Calculated properties

gas-phase conversion of SiH(CH3)3 to SiBr(CH3)3 via protonolysis by HBr with release of H2 by PW6B95-D3(BJ)//ωB97X-D3(BJ) → ΔH of reaction at 298 K -99.8 kJ mol⁻¹
gas-phase ligand exchange between W(CH3)6 and AlH3 to form WH(CH3)5 and AlH2(CH3) by r2SCAN-D4//ωB97X-D3(BJ) (remark: not checked against measurements) → ΔH of reaction at 298 K -51.1 kJ mol⁻¹
gas-phase oxidative addition Cu(hfac) + H2O → CuH(hfac)(OH), hfac: hexafluoroacetylacetonate by r2SCAN-D4//ωB97X-D3(BJ) (remark: the same calculation in ωB97M-V missed its lab check on transition metals' reaction enthalpies; a species has a lower, rearranged form) → ΔH of reaction at 298 K 37.3 kJ mol⁻¹
gas-phase ligand exchange between MoH(O)2Br and SiH4 to form MoH2(O)2 and SiH3Br by ωB97M-V//ωB97X-D3(BJ) (remark: not checked against measurements) → ΔH of reaction at 298 K 65.0 kJ mol⁻¹, Gibbs free energy of reaction at 100 °C and 1 bar 62.6 kJ mol⁻¹, Gibbs free energy of reaction at 200 °C and 1 bar 61.9 kJ mol⁻¹, Gibbs free energy of reaction at 300 °C and 1 bar 61.2 kJ mol⁻¹, Gibbs free energy of reaction at 400 °C and 1 bar 60.5 kJ mol⁻¹
MoF6 + Si2Cl6 → Mo(SiCl3)F5 + SiCl3F (silylation, gas phase) by CCSD(T)//ωB97X-D3(BJ) (remark: not checked against measurements) → ΔH of reaction at 298 K -68.1 kJ mol⁻¹
the gas-phase ligand exchange RuHF4 + SiH4 → RuH2F3 + SiH3F by PW6B95-D3(BJ)//ωB97X-D3(BJ) (remark: not checked against measurements; a species has a lower, rearranged form; a species is a high-lying doublet, not what would really form) → ΔH of reaction at 298 K -30.9 kJ mol⁻¹
gas-phase protolysis SiH3N(CH3)2 + CH3CH(CH3)OH → SiH2(N(CH3)2)(OCH(CH3)2) + H2 by ωB97M-V//ωB97X-D3(BJ) → ΔH of reaction at 298 K -107.5 kJ mol⁻¹, Gibbs free energy of reaction at 100 °C and 1 bar -82.5 kJ mol⁻¹, Gibbs free energy of reaction at 200 °C and 1 bar -75.3 kJ mol⁻¹, Gibbs free energy of reaction at 300 °C and 1 bar -68.2 kJ mol⁻¹, Gibbs free energy of reaction at 400 °C and 1 bar -61.3 kJ mol⁻¹
gas-phase abstraction Cu(acac)2 + Cl → Cu(CH3C(O)CHC(CH2)O)(acac) + HCl, acac: acetylacetonate by PW6B95-D3(BJ)//ωB97X-D3(BJ) (remark: the same calculation in ωB97M-V missed its lab check on transition metals' reaction enthalpies) → ΔH of reaction at 298 K -40.6 kJ mol⁻¹
gas-phase oxidative addition Rh(EtCp)(CO) + HF → RhH(EtCp)F(CO) by r2SCAN-D4//ωB97X-D3(BJ) (remark: the same calculation in ωB97M-V missed its lab check on transition metals' reaction enthalpies) → ΔH of reaction at 298 K -103.3 kJ mol⁻¹
gas-phase conversion of SiHCl(OH)2 to SiH(OH)3 via protonolysis by H2O with release of HCl by PW6B95-D3(BJ)//ωB97X-D3(BJ) → ΔH of reaction at 298 K -8.9 kJ mol⁻¹
the gas-phase ligand exchange RhCl(CO)2 + GeH4 → RhH(CO)2 + GeH3Cl by PBE0-D3(BJ)//ωB97X-D3(BJ) (remark: not checked against measurements) → ΔH of reaction at 298 K 20.0 kJ mol⁻¹
gas-phase ligand exchange CoCl2 + Al(N(CH3)2)3 → Co(N(CH3)2)Cl + Al(N(CH3)2)2Cl by PBE0-D3(BJ)//ωB97X-D3(BJ) (remark: not checked against measurements) → ΔH of reaction at 298 K -9.1 kJ mol⁻¹
gas-phase ligand exchange between RhH2Cl and AlH3 to form RhH3 and AlH2Cl by CCSD(T)//ωB97X-D3(BJ) (remark: not checked against measurements) → ΔH of reaction at 298 K -132.3 kJ mol⁻¹
gas-phase conversion of WOF4 to WO(CH3S)F3 via protonolysis by CH3SH with release of HF by CCSD(T)//ωB97X-D3(BJ) (remark: the same calculation in ωB97M-V missed its lab check on transition metals' reaction enthalpies) → ΔH of reaction at 298 K 46.8 kJ mol⁻¹
the gas-phase protolysis W((CH3)3CN)2(N(CH3)2)2 + HCOOH → W((CH3)3CN)2(N(CH3)2)(HCOO) + HN(CH3)2 by PBE0-D3(BJ)//ωB97X-D3(BJ) (remark: the same calculation in ωB97M-V missed its lab check on transition metals' reaction enthalpies) → ΔH of reaction at 298 K -31.3 kJ mol⁻¹
gas-phase conversion of SiBr4 to PH2SiBr3 via protonolysis by PH3 with release of HBr by ωB97M-V//ωB97X-D3(BJ) → ΔH of reaction at 298 K 55.6 kJ mol⁻¹, Gibbs free energy of reaction at 100 °C and 1 bar 49.1 kJ mol⁻¹, Gibbs free energy of reaction at 200 °C and 1 bar 47.1 kJ mol⁻¹, Gibbs free energy of reaction at 300 °C and 1 bar 44.9 kJ mol⁻¹, Gibbs free energy of reaction at 400 °C and 1 bar 42.6 kJ mol⁻¹